Calculated properties

Compound	Symmetry	System	Functional	Remark	Result
Si(001)-(2×1):H surface, apart from the reacting sites	-	reaction C2H2(g) → C2H2* (addition to dangling bonds; one C atom bonds to each site) at the two atoms of one dimer (bare Ge and bare Ge), 2.36 nm² surface cell	transition-state theory on HSE06-D3(BJ)//r2SCAN+rVV10	r2SCAN+rVV10 missed its lab check on barriers	log10(rate/s⁻¹) per free site from the gas at 1 Torr, 400 °C 4.5; log10(rate/s⁻¹) per free site from the gas at 1 Torr, 600 °C 4.2; log10(rate/s⁻¹) per free site from the gas at 1 Torr, 800 °C 4.0; log10(rate/s⁻¹) per free site from the gas at 1 Torr, 1000 °C 3.9; log₁₀ of the first-order rate constant for reaction from the adsorbed state, in s⁻¹, at 400 °C 9.9; log₁₀ of the first-order rate constant for reaction from the adsorbed state, in s⁻¹, at 600 °C 10.4
Zr(NMe2)4 adsorbed on amorphous Al2O3 with 7.2 OH per nm²	-	molecular adsorbate, areal density 0.45 nm⁻²	ωB97M-V//r2SCAN+rVV10	not checked against measurements; one small patch, and a learned potential made the glass; the surface is metastable, as it has a lower form; at best metastable, as a reacted form is lower in r2SCAN+rVV10	binding energy to the surface (negative if bound) -2.24 eV
(110)-oriented rock-salt MgO/BeO superlattice	-	space group Pm, 5 then 1 cation planes repeated, no applied stress	HSE06 on r2SCAN+rVV10 geometries	not checked against measurements	calculated band-gap energy 6.62 eV
gas-phase conversion of Ir(CH₂CHCH₂)(CO)₃ to Ir(HCOO)(CO)₃ via protonolysis by HCOOH with release of CH₃CHCH₂	-	-	ωB97X-D3(BJ)	-	reacting Ir-C bond length in reactant 1 2.13 angstrom; Mayer bond order of the reacting Ir-C bond in the first reactant 1.79; q_Hirshfeld(Ir) in the first reactant 0.07 e; length of the reacting H–O bond in the second reactant 0.97 angstrom; H-O Mayer BO (reacting bond, reactant 2) 0.95
a free-standing (001) film of 8 cation layers cut from monoclinic (P21/c) HfO2	-	in-plane lattice relaxed, with areas as cut, bare	r2SCAN+rVV10	not checked against measurements; the k-mesh can miss a band edge	mean electron affinity χ of the two faces, referenced to the bulk conduction band minimum 3.38 eV
amorphous In-Ga-Zn oxide (In:Ga:Zn = 1:1:2)	-	O atom (of a hydroxyl; neighbours Zn at 1.91 Å (which has 4 O), Zn at 2.05 Å (5 O); H at 0.966 Å; 0.97 Å from the defect) at interstitial H (charge -1; as a hydroxyl; nearest metals Zn at 2.5 Å, Zn at 2.6 Å, Ga at 2.9 Å, In at 3.4 Å and Ga at 3.5 Å)	r2SCAN meta-GGA	not checked against measurements; a learned potential made the glass; metals trap two of the electrons, and in HSE06 such forms are almost never as stable as charge +1; without the cell's charged background, about 0.2 eV higher per unit of positive charge; with the core hole its sign may differ	O 1s XPS binding energy shift (initial-state approximation) referenced to the mean of all O sites in the defect-free film 0.55 eV; O 1s binding energy shift without final-state effects, relative to the same atom in the absence of the defect 0.06 eV
amorphous form of InGaZnO₄	-	Ga atom (bonded to 5 O; 2.56 Å from the defect) at interstitial H (charge +1; as a hydroxyl; nearest metals Ga at 2.6 Å, In at 2.6 Å, Zn at 2.6 Å, Zn at 2.9 Å and Ga at 3.2 Å)	HSE06 on r2SCAN geometries	such values missed their lab check; a learned potential made the glass; includes a lasting rearrangement of the glass	⁷¹Ga quadrupole coupling constant (C_Q) -16.0 MHz
amorphous phase of In-Ga-Zn-O with 5:1:6 cation stoichiometry	-	Zn atom (bonded to 4 O; 2.63 Å from the defect) at interstitial H (charge +1; as a hydroxyl; nearest metals Zn at 2.5 Å, Zn at 2.6 Å, In at 2.7 Å, In at 3.0 Å and Zn at 3.3 Å)	LAK on r2SCAN geometries	such values missed their lab check; a learned potential made the glass	QCC C_Q for Zn-67 -20.1 MHz
the aqueous cleavage of the Si-O bond of SiF3-OAs(OH)2 (a cluster model of arsenic-doped oxide) by HF2⁻	-	3 further explicit waters, etchant at 1 mol/L, associative path	PBE0-D3(BJ)/SMD//B3LYP-D4	this method missed its lab check	ΔG(separated reactants → reactant complex) at 25 °C 16.7 kJ/mol; activation free energy ΔG‡ from the isolated reactants to TS1 at 25 °C (H transfer with formation of the Si-O bond) 21.8 kJ/mol; free-energy difference at 25 °C (first intermediate, an adduct, minus separated reactants) 6.2 kJ/mol; free energy of the second transition state (Si–F bond formation and hydrogen transfer) with respect to the isolated reactants at 25 °C 34.5 kJ/mol; Gibbs energy ΔG of the 2nd intermediate (addition complex) relative to the infinitely separated reactants at 25 °C -9.8 kJ/mol; free energy of the third transition state (Si-O bond breaking) with respect to the isolated reactants at 25 °C 7.4 kJ/mol
amorphous In-Ga-O with In:Ga = 1:5	-	O atom (bonded to 3 Ga at 1.81 to 1.93 Å) (the higher in coupling of 2 such), sample 2, generated by quenching, no defect introduced	LAK on r2SCAN geometries	such values missed their lab check; a learned potential made the glass	¹⁷O quadrupole coupling C_Q (eQV_zz/h) 4.85 MHz
dissociation of gaseous Se(SiH₃) into Se and SiH₃	-	-	PBE0-D3(BJ)//ωB97X-D3(BJ)	not checked against measurements	BDE(0 K) 3.17 eV
monoclinic ZrO₂(010) sandwiched between TiN(001) electrodes with an excess of 5.5 O atoms/nm²	-	Ti atom (bonded to 5 N at 2.00 to 2.38 Å, 1 O at 2.20 Å and 1 Cl at 2.39 Å; bonded to the added Cl; in the electrode's outer plane) at Cl on O's site (2.1 Å into the monoclinic ZrO2(010) from the electrode's outer plane) in a stack	r2SCAN meta-GGA	one small model of the interface	ground-state net Bader charge on the titanium atom 2.01 e
gaseous GeF4(OH2)⁻	-	doublet, in loosely held pieces, anion of: aquatetrafluorogermanium	ωB97X-D3(BJ)	-	Hirshfeld charge q(Ge) 0.37 e; minimum Hirshfeld charge on a single F atom -0.34 e; highest q_Hirshfeld among the F atoms -0.28 e; Hirshfeld spin density on Ge 0.62; minimum Hirshfeld spin population on any F atom 0.04; most positive spin population of an individual fluorine atom from Hirshfeld analysis 0.15
single Ru adatom at a triangular-microfacet step edge (B step) on the (111) face of Rh	-	-	RPBE	the same calculation in r2SCAN+rVV10 missed its lab check on metal adatoms; the adatom is metastable, as it's lower once it enters or rearranges the surface; functionals disagree on its spin	adsorption energy at the step foot, relative to the free atom (negative = bound) -4.801 eV
model 2 of the SiO₂/Si(001) interface	-	Si dangling bond (backed by three Si, a model of the Pb1 centre) near the interface, 1.1 Å into the Si from interface 2, total charge 0, reaction: Si-H → H in one of that atom's back bonds	RPBE	one path at one site in one model; the bonds that change differ from those named; an end point may not be fully relaxed; the path dips below its end; the same calculation in HSE06 missed its lab check	reaction energy, ΔE 1.41 eV
CH₃NCNCH₃ on CoSi₂(111) with Si termination and an Cl precoverage of 5.4 per nm²	-	surface cell area 1.12 nm²	optB88-vdW//rev-vdW-DF2	the same calculation in rev-vdW-DF2 missed its lab check on clean surfaces; the surface itself rearranges; the layer has a lower arrangement that the search missed	ΔE_ads (negative for stable adsorption) -3.16 eV; shift in adsorption energy vs. the clean surface (positive if weaker) -0.77 eV
p(2×1)-O/Mo(110) (0.5 ML, threefold hollow)	-	intact adsorbed SiMe3Cl, θ = 0.89 nm⁻²	r2SCAN on r2SCAN+rVV10 geometries	at best metastable, as a reacted form is lower	work function after adsorption 3.98 eV
Si(100)-(2×1) with the dangling bond of every dimer atom saturated by one F	-	C atom (in C5H5N; bonded to H, N and C, and to Si of the surface) of reacted pyridine (inserted into a surface Si-Si bond), θ = 0.85 nm⁻²	r2SCAN ΔSCF on r2SCAN+rVV10 geometries	other products may be lower	C 1s XPS peak position on a binding-energy scale zeroed at the adsorbate-free surface's vacuum level and calibrated with one measured line 291.25 eV
gaseous SnH3(vinyl)⁺	-	doublet, rearranged, cation of: trihydrido(vinyl)tin	ωB97X-D3(BJ)	-	closest Sn-H distance 1.697 angstrom; closest Sn-C distance 2.479 angstrom
Zr6CuBi2	P-62m	r2SCAN structure	HSE06 hybrid DFT	-	average Fermi velocity 3.69 ×10⁵ m/s
hafnon (HfSiO₄)	-	Si-site P (PSi), charge -2, spin 1/2, about C1 symmetry, nucleus: Si with 4 O at 1.66 to 1.75 Å and 1 P at 2.44 Å, 2.44 Å from the atom with the most spin	HSE06 hybrid DFT	this charge is never the stable one; the isotropic part lacks core polarization	eigenvalue of A(²⁹Si) closest to zero -42.1 MHz; ²⁹Si principal hyperfine coupling constant (intermediate in magnitude) -42.3 MHz; largest-magnitude principal value of the ²⁹Si hyperfine tensor -57.4 MHz
gas-phase reaction Te(tBu)2 + H2O → Te(tBu)(OH) + isobutane	-	-	PBE0-D3(BJ)	-	magnitude of the imaginary frequency at the transition state 1522 cm⁻¹; R_TS(O-H) for bond breaking 1.162 angstrom; R_TS(Te-C) for bond breaking 2.728 angstrom; d(C-H) of the forming bond in the transition state 1.492 angstrom; d(Te-O) of the forming bond in the transition state 2.236 angstrom
the product complex of the gas-phase protolysis Al(CH3CH(CH3)O)(CH3)2 + HCOOH → Al(HCOO)(CH3)2 + CH3CH(CH3)OH	-	singlet	ωB97X-D3(BJ)	-	ΔS(298 K, 1 bar) relative to separated reactants -195.2 J/(mol K); total Hirshfeld charge of the reactant 1 fragment 0.11 e
Al3 cluster on Ti(0001)	-	lowest-energy structure found, unreacted with the surface	GGA-PBEsol	the same calculation in r2SCAN+rVV10 missed its lab check; the program warned about an electronic state; the slab's magnetism may be an artefact	average adatom–adatom binding energy per atom of the cluster, isolated-adatom reference (positive = attractive) 0.21 eV; adatom detachment energy (one atom, final state an isolated adatom) 0.35 eV; formation energy per atom relative to the bulk metal -0.32 eV; E_b/n relative to isolated gas-phase atoms (positive = bound) 4.13 eV
wz-AlN:Zn,Hf with 8.33% Zn and 8.33% Hf as percentages of all cation sites	-	(0001) film, in-plane biaxial strain +2%, a single quasi-random Al₄₀Zn₄Hf₄N₄₈ configuration	DFT-LDA	not checked against measurements	low-frequency dielectric constant for E ⊥ c, clamped cell 9.23; static relative permittivity ε_r along c at constant strain 12.58
substrate-free Hf₀.₅Zr₀.₅O₂ film with a thickness of 6 cation layers, cut parallel to the (010) plane of the polar Pca21 crystal	-	polarization along c, alternating Hf/Zr cation planes, biaxially strained by +3%, bare surfaces	r2SCAN+rVV10	not checked against measurements	E_surf (mean of both faces, relative to the equally strained crystal) 2.03 J m-2; energy with respect to strain-free monoclinic bulk (P21/c) 704.4 meV per cation; energy of the equally strained parent crystal relative to the unstrained bulk monoclinic (P21/c) phase 108.3 meV per cation; abs(E_vac(top face) − E_vac(bottom face)) 0.00 eV
gas-phase DEA reaction CCl₂BrI + e⁻ → CCl₂I⁻ + Br	-	-	PBE0-D3(BJ)//ωB97X-D3(BJ)	not checked against measurements	thermodynamic threshold (T = 0 K) 0.10 eV
oxygen in-diffusion at W(110)	-	1.8 O atoms/nm², from its most stable site on the surface to that 2.15 to 4.3 Å deep	rev-vdW-DF2	-	overall energy barrier without zero-point correction 5.35 eV; zero-point energy (ZPE) contribution to the activation barrier 0.01 eV; rate prefactor ν at 300 °C 4.3e+12 s⁻¹
the gas-phase oxidative addition Mo(CO)5 + H2O → MoH(OH)(CO)5	-	-	ωB97M-V//ωB97X-D3(BJ)	this method missed its lab check on transition metals' reaction enthalpies	ΔH of reaction at 298 K 15.7 kJ/mol; Gibbs free energy change for the reaction at 100 °C and 1 bar 64.1 kJ/mol; Gibbs free energy change for the reaction at 200 °C and 1 bar 77.0 kJ/mol; Gibbs free energy change for the reaction at 300 °C and 1 bar 89.7 kJ/mol; Gibbs free energy change for the reaction at 400 °C and 1 bar 102.1 kJ/mol
gas-phase electron-impact dissociative ionization Ru(C₂H₄)(CO) + e⁻ → C₂H₄⁺ + Ru(CO) + 2e⁻	-	-	ωB97M-V//ωB97X-D3(BJ)	not checked against measurements; unsure, as CCSD(T) disagrees; a ground state's spin is unsure	thermodynamic threshold (T = 0 K) 11.54 eV
the aqueous half-reaction [Pt(OH)2(H2O)4]²⁺ + 2 e⁻ ⇌ [Pt(OH)2(H2O)2] + 2 H2O	-	-	PBE0-D3(BJ)/SMD//B3LYP-D4 with 12 explicit outer waters	the method's mean absolute error on like measurements is 0.19 V	standard potential E° vs. SHE 0.88 V
5-atom aluminum nucleus on the clean GaAs(110) surface	-	lowest-energy structure found, unreacted with the surface	rev-vdW-DF2	the same calculation in r2SCAN+rVV10 missed its lab check; may include a change of the surface itself; the program warned about an electronic state; the flat form isn't level	adatom detachment energy (one atom, final state an isolated adatom) 0.68 eV